Calculated properties

Formula & Space group & System & Theory & Remark & Result \\
\hline
CdBeSi$_2$P$_4$ & Ama2, orthorhombic & - & HSE06 hybrid DFT & - & computed bandgap 0.00 eV \\
La$_8$Ge$_5$Bi & I$\bar{4}$, tetragonal & - & r2SCAN meta-GGA & - & unit cell dimension a 9.500 Å; c lattice constant 9.440 Å \\
Sr3Ni4Cu4 & I-42m & - & r²SCAN+rVV10 & doubtful: the average over energy may be far from the value at the Fermi level itself, and can even change the other way & density of states N(E) averaged over approximately E$_F$ ± 0.4 eV 0.735 states/eV per atom \\
AsP$_3$ & Pm, monoclinic & sheet, 1 layer & r2SCAN meta-GGA & doubtful & E$_{vac}$ − E$_{CBM}$ 3.96 eV \\
CuRuMo$_2$ & P4mm, tetragonal & Pb at the Mo position (Pb$_\text{Mo}$) (next to 2 Cu, 8 Mo and 4 Ru), 1 in 16 & rev-vdW-DF2 & doubtful: it includes the strain energy of another functional's geometry & energy of substitution 2.27 eV \\
Ga$_6$Co$_5$ & Immm, orthorhombic & - & HSE06 hybrid DFT & - & computed bandgap 0.00 eV \\
AlZn$_2$NaSeS$_3$ & Cm, monoclinic & - & GGA-PBEsol & - & B$_0$ 58 GPa \\
AlV$_2$F$_9$ & P$\bar{3}$m1, trigonal & Mn at the vanadium position (Mn$_\text{V}$), 1 in 6 & GGA-PBEsol & - & density of states N(E) averaged over approximately E$_F$ ± 0.4 eV 0.443 states/eV per atom; spin polarization ratio near the Fermi energy 100 %; net μ$_{spin}$ per cell 14 Bohr magnetons; largest atomic spin magnetic moment 4.112 Bohr magnetons \\
(100)-oriented CuPtW surface & P4/nmm, tetragonal & 6.9 Å film & vdW-DF & doubtful: it includes the strain energy of another functional's geometry & surface energy γ 2.35 J/m^2 \\
Al$_6$AgNiTi$_4$ & Imm2, orthorhombic & neutral Ni antisite on the Al site (Ni$_\text{Al}$) (site 4 of 6), 24-atom cell & r2SCAN meta-GGA & - & density of states N(E) averaged over approximately E$_F$ ± 0.4 eV 0.699 states/eV per atom \\
NiMnSTe & R3m, rhombohedral & sheet, 3 layers & rVV10 & - & computed bandgap 0.00 eV \\
ScHfIrCo & F-43m & neutral Co-on-Sc antisite, 32-atom cell & r²SCAN+rVV10 & - & density of states N(E) averaged over approximately E$_F$ ± 0.4 eV 0.337 states/eV per atom; spin polarization ratio near the Fermi energy 57.82 %; net μ$_{spin}$ per cell 10.23 Bohr magnetons; largest atomic spin magnetic moment 2.217 Bohr magnetons \\